DFT results

| Crystal | Space group | Case | Method | Remark | Result |
|---|---|---|---|---|---|
| organosilicate glass (SiCOH) with CH3/Si = 1 (Si₂₂C₂₂O₃₃H₆₆ model) | - | reaction Si-O + CH3OH → Si-OCH3 + H-O of one molecule with one Si-O bond, mean of representative bonds, n = 3 | PBE0-D3(BJ) on r2SCAN+rVV10 geometries | the same calculation in r2SCAN+rVV10 missed its lab check on reaction energies; the glass is a bond-switching model | reaction energy (from the free gas and the empty glass, negative if favourable) 0.24 eV |
| reaction AlH₃(N(CH₃)₃)* → AlH₂(N(CH₃)₃)* + H* on Ru(0001) precovered with 9.8 O per nm² | - | periodic surface cell of 1.02 square nanometres | RPBE//rev-vdW-DF2 | the layer rearranges into a higher form than its reference, and a lower one may exist; any barrier to entering the layer is left out | energy of the transition state relative to the gas-phase reactant -1.76 eV |
| pristine (110) facet of W | - | ordered monolayer of the alcohol C10H5F17O (R-OH → RO* + ½ H2, R = 1H,1H,2H,2H-perfluorodecyl), 2.36 molecules/nm², 1 per cell | rev-vdW-DF2 | this kind of calculation missed its lab check; such changes were mostly too negative | change in work function on coating -0.87 eV |
| the reaction HCOOH* → HCO* + OH* on Mo(110) precovered with 5.3 I per nm² | - | 1.12 nm² cell | harmonic transition-state theory on RPBE//rev-vdW-DF2 | the layer rearranges into a higher form than its reference, and a lower one may exist; any barrier to entering the layer is left out | log10 of the reaction probability per collision from the gas (300 °C, if the layer doesn't block it) -11.5 |
| Pd(100) + 6.6 Cl/nm² (adsorbed on the bare surface) | - | reaction Cl(g) → Cl(surface), in-plane supercell area: 1.21 nm2 | r2SCAN+rVV10 | this method missed its lab check; its electronic state is in doubt; r2SCAN+rVV10's magnetism here may be an artefact | mean reaction energy (from zero up to this coverage) -3.42 eV |
| amorphous gallium zinc oxide with an atomic Ga:Zn ratio of 1:1 | - | Zn atom (bonded to 5 O; 2.75 Å from the defect) at interstitial H (charge -1; as H on metal; nearest metals Zn at 1.7 Å, Ga at 1.8 Å, Zn at 2.6 Å, Ga at 2.7 Å and Zn at 2.7 Å) | HSE06 on r2SCAN geometries | such values missed their lab check; a learned potential made the glass; usually not the lowest form at this charge; the sign means little, as η is near 1 | quadrupole coupling C_Q of ⁶⁷Zn 13.1 MHz |
| TiN(001)/monoclinic HfO₂(010)/TiN(001) capacitor with excess oxygen (7.5 atoms/nm²) | - | O atom (bonded to 1 Ti at 1.98 Å and 2 Hf at 2.12 Å; 2.4 Å from the defect's centre; 1.9 Å into the monoclinic HfO2(010) from the electrode's outer plane) at an O vacancy (4.1 Å into the monoclinic HfO2(010) from the electrode's outer plane) in a stack | PBEsol ΔSCF on r2SCAN geometries | atoms' shifts narrowly missed their lab check; one small model of the interface; includes a wider rearrangement of the stack; atoms move off their sites; the defect has rebonded away from its first site; a lower structure may be missing; the shift's zero is unsure by a few tenths of an eV | core-level O 1s binding-energy shift (relative to the mean line 3 to 5.5 Å from the metal in the monoclinic HfO2(010) without the defect) -0.20 eV; initial-state part of the O 1s shift (relative to the mean line 3 to 5.5 Å from the metal in the monoclinic HfO2(010) without the defect) 0.27 eV; final-state (screening) part of the O 1s shift (relative to the mean line 3 to 5.5 Å from the metal in the monoclinic HfO2(010) without the defect) -0.47 eV |
| α-Al2O3 | R-3c | As on O's site, net spin 0 μB at charge +1 and 1 μB at charge 0 | HSE06 | - | transition level above valence band (+1/0) 3.84 eV; transition level below conduction band (+1/0) 4.28 eV |
| bare TiN (100) substrate | - | surface Ti atom (bonded to 5 N, and to Cl of the adsorbate; level with the adsorbate-free surface's top heavy atom; one of 3 alike) beside intact adsorbed GaCl3, surface concentration Γ = 0.86 nm⁻² | r2SCAN on r2SCAN+rVV10 geometries | partly dissociated, with a bond stretched by over 18%; at best metastable, as a reacted form is lower | Bader charge of Ti (ground state) 1.89 e; Bader charge of Ti (with the core hole, counting its charge) 1.51 e; range of the initial-state Ti 2p3/2 shifts over the like atoms (highest less lowest) 0.11 eV |
| IrO₂ | P4₂/mnm | substitutional Si on the O site, rich limits from the elemental reference phases or the onset of spontaneous vacancy formation, neglecting secondary compound phases | RPBE on r2SCAN geometries | not checked against measurements | solution energy (Ir-rich, Si from bulk Si) 1.96 eV; solution energy (O-rich, Si from bulk Si) 2.87 eV |
| free-standing (001) slab of tetragonal (P42/nmc) HfO₂ with 6 cation layers | - | indexed with a = 3.6 Å, b = 3.6 Å, c = 5.2 Å, clean slab biaxially strained by +3% | one-shot HSE06 on r2SCAN+rVV10 orbitals and geometries | not checked against measurements | energy of the equally strained crystal that it was cut from relative to the bulk monoclinic (P21/c) phase without strain 265.8 meV per cation |
| one H₂O added to a-In-Zn-O (In:Zn = 2:1), either as a molecule or as 2 OH | - | at a site beside a void where it rests at charge 0 as two hydroxyls, with O bonded to In at 2.26 Å, In at 2.27 Å, In at 2.31 Å, and O bonded to Zn at 1.99 Å, In at 2.18 Å, Zn at 2.25 Å | HSE06 | a learned potential made the glass; not checked against measurements, and a related check on crystals missed; one site in one model | energy as two hydroxyls less that as the whole molecule -0.92 eV |
| hydroxylated anatase TiO₂(001), OH_t density = 4.7 nm⁻² (t = terminal) | - | reaction O-H* + GaMe3 → O-GaMe2* + CH4 (first ligand exchange), 1.28 nm² simulation cell | r2SCAN+rVV10 | - | Bader charge of the reacting Ga atom at the transition state 1.44 e; Bader charge of the reacting C atom at the transition state -0.49 e |
| Ir(MeCp)(chd) adsorbed on Ir(211) precovered with 5.5 H per nm² | - | 1.82 nm² cell, chd: 1,3-cyclohexadiene | rev-vdW-DF2 | an adsorbate's ring lies on the surface, and has nearly left its metal | shortest bond from adsorbate Ir to surface Ir 2.62 Å; shortest bond from adsorbate C to surface Ir 2.11 Å; longest C-C bond length within the adsorbate 1.53 Å; longest Ir-C bond length within the adsorbate 2.35 Å |
| TaSi2 | P6222 | free-standing 0.78 nm thick (10-11) film, 20 atomic layers, both faces Si-terminated and cut 0.67 Å above the next Si layer | r2SCAN | - | relaxed interlayer spacing (layers 1 and 2 from the top) 0.002 Å; relaxed interlayer spacing (layers 2 and 3 from the top) 0.673 Å; relaxed interlayer spacing (layers 3 and 4 from the top) 0.479 Å |
| 4H-SiC(0001), with one OH on each top Si atom | - | ordered monolayer of the aminosilane C10H17NSi (O-H* + R-SiMe2(NMe2) → O-SiMe2R* + HNMe2, R = phenyl) | rev-vdW-DF2 | not checked against measurements; on the hexagonally stacked one of this polytype's two terraces; a small difference, which magnifies errors; at one density or more, the reference surface relaxed to a lower form | reaction energy per added molecule (on going from 2.04 to 2.44 per nm², negative if favourable) 2.3 eV |